Calculations on InLiTeS [#24] with r2SCAN+rVV10 yield a calculated VBM–CBM gap of 2.03 eV.
Calculations on the Rh3Te2(110) surface [#63] with r2SCAN+rVV10 yield a work function φ of 4.72 eV.